When Co2NbSi2 (I4/mmm) (same cell size and shape as Co2HfSi2) is calculated with r2SCAN meta-GGA, the calculated E_gap is 0.00 eV.
When RbKZnSn (P2_1/m) (under biaxial strain of +3.6% in the (001) plane) is calculated with HSE06 hybrid DFT (remark: doubtful: the k-points may have missed a band edge, or a crossing of bands), the calculated E_gap is 0.75 eV.